With rev-vdW-DF2, we obtain for the (001) surface plane of Hf2TiN3 [Immm] (film thickness 9.4 Å) a work function of 3.68 eV.

Calculations on the (010) surface of Ga2AsP [Cm] (17.6 Å film) with DFT-LDA yield an ionization energy of 5.23 eV.

Calculations on RuCoNiAl3 [P3m1] with DFT (PBE) yield an elastic constant C33 of 350.2 GPa, an elastic constant C44 of 79.79 GPa and a Poisson's ratio (Hill average) of 0.283.

Calculations on WSeTe [P-3m1] with HSE06@PBE yield a calculated smallest direct gap of 1.719 eV.

With DFT (r2SCAN), we obtain for Cu3AgSO [R3m] a volume of 16.5 Å³/atom.

Calculations on an atomically thin sheet of boron phosphide (BP) [P-6m2] (thickness 1 layer) with rev-vdW-DF2 yield a mean distance to the nearest neighbour of 1.854 Å, a height between the outermost atoms of 0.000 Å and a lattice constant a of 3.211 Å.

Calculations on Zr3Si3N8 [R3] with DFT (PBEsol) yield a formation energy of -1.25 eV/atom.

Calculations on HfZrBr2Cl6 [P1] with PET-OMAD-S+D3(BJ) (machine-learned potential) yield a volume of 26.6 Å³/atom.

With revTPSS, we obtain for the (11-20) surface plane of InAlPSb [R3m] (film thickness 10.7 Å) a calculated band gap of 0.84 eV.

With DFT (PBE), we obtain for the N_O defect (site 2 of 5) in W3ReO12 [P4/mmm] (1/24 substitution) (remark: doubtful: the average over energy may be far from the value at the Fermi level itself, and can even change the other way) a density of states within about 0.4 eV of the Fermi level of 0.146 states/eV per atom.

With DFT (r2SCAN), we obtain for the neutral V_Al defect (site 6 of 6) in Ta2NbWAl12 [Pmmm] (32-atom cell, chemical potentials of the pure elements) (remark: doubtful: it includes the strain energy of another functional's geometry) a formation energy of 2.14 eV.

Calculations on an atomically thin sheet of ordered W0.5Mo0.5Se2 [C2/m] (layer count 2) with PBE+D3(BJ) yield a mean distance to the nearest neighbour of 2.531 Å, a height between the outermost atoms of 9.750 Å and a mean spacing of the layers of 6.390 Å.

With PET-OMAD-S (machine-learned potential), we obtain for ordered Si0.5Sn0.125Ge0.375 [P-43m] a transverse speed of sound in a polycrystal of 3.170 km/s and an elastic Debye temperature of 371.0 K.

Calculations on PtNiSi [F-43m] with DFT (PBE) yield a lowest optical phonon at the zone centre (negative if imaginary) of 197.0 cm⁻¹.

With DFT (r2SCAN), we obtain for ordered Rb0.5K0.5Br [P4/mmm] a volume of 33.3 Å³/atom.

Calculations on Cs5RbO6 [Imm2] with PBE+D3(BJ) yield a hole mass (harmonic mean over directions) of 1.839 m_e, a highest zone-centre vibration of the computed cell of 795.4 cm⁻¹ and an energy of mixing from CsO and RbO in the Immm structure of 3.701 meV/atom.

With DFT (PBEsol), we obtain for ordered PtCd0.5Zn0.5 [P4/mmm] a density of states within about 0.4 eV of the Fermi level of 0.238 states/eV per atom.

Calculations on the (11-20) surface plane of MgSnSSe [R3m] (film thickness 7.8 Å) with DFT-LDA yield a surface energy of 0.52 J/m2.

With DFT (PBE), we obtain for the (101) surface plane of cupric oxide (CuO) [P4_2/mmc] (film thickness 10.2 Å) a surface energy of 0.57 J/m2.

Calculations on the neutral V_W defect (site 2 of 2) in ordered W0.75Mo0.25Si2 [Cmmm] (36 atoms/cell) with vdW-DF-C09 yield a density of states within about 0.4 eV of the Fermi level of 0.129 states/eV per atom.

Calculations on the Na_Li defect in LiC [Immm] (1/16 substitution) with PET-OMAD-S+D3(BJ) (machine-learned potential) yield a substitution energy of 0.86 eV.

Calculations on the Cl_Se defect (site 4 of 5) in Mo4S2Se5Te [P3m1] (6.67% Cl-doped) with PBE+D3(BJ) yield a calculated gap between filled and empty levels of 0.000 eV.

Calculations on the (10-10) surface of AuCuSn2 [P-3m1] (3.7 Å film) with PET-OMAD-S (machine-learned potential) yield a surface energy of 0.66 J/m2.

With DFT (PBE), we obtain for the (11-20) surface plane of delta1-molybdenum mononitride (film thickness 4.3 Å) a density of states within about 0.2 eV of the Fermi level of 0.757 states/eV per atom.

With DFT (r2SCAN), we obtain for the (001) surface of BeO [P42/mnm] (8.1 Å film) an electron affinity of 1.14 eV. Experimentally, BeO (P63mc) has an electron affinity of 1.5 eV.

Calculations on lanthanum gadolinium oxide (LaGdO3) [P3m1] ((0001) biaxial strain, ε∥ = +1%) with DFT (PBE) yield a largest spin moment on one atom of 6.774 μB.

Calculations on y-yttrium disilicate with DFT (PBEsol) yield a calculated widest gap near the Fermi level of 5.230 eV and a calculated gap between filled and empty levels of 5.230 eV.

Calculations on the Bi_Sn defect (next to 3 Ge and 1 Sn) in Sn2SiGe3 [P3m1] (1/12 substitution) with PET-MAD-S 1.6 (machine-learned potential) yield a substitution energy of 0.76 eV.

Calculations on the (001) surface plane of sodium antimonite (NaSbO2) [C2/c] (film thickness 4.4 Å) with DFT (PBEsol) yield a surface energy of 0.40 J/m2.

Calculations on an atomically thin sheet of HfSSe [P3m1] (thickness 1 layer) with PBE+D3(BJ) yield a cleavage energy of 0.41 J/m2.

With DFT (PBEsol), we obtain for the (001) surface plane of ordered Ge0.5Si0.5O2 [P2_1] (film thickness 21.1 Å) an electron affinity of 5.42 eV.

With DFT (PBE), we obtain for YLuV2O8 [I-4m2] a lattice constant a of 7.120 Å, a lattice constant c of 6.277 Å, a density of 5.153 g/cm³, a mean distance to the nearest neighbour of 1.816 Å and a shortest distance between two atoms of 1.720 Å.